First-principles data

* H2O* + I* → HI* + OH* over the Al/Cu-terminated (101) face of theta-CuAl2: rev-vdW-DF2 (remark: this method missed its lab check) activation barrier with respect to the separately adsorbed reactants 0.83 eV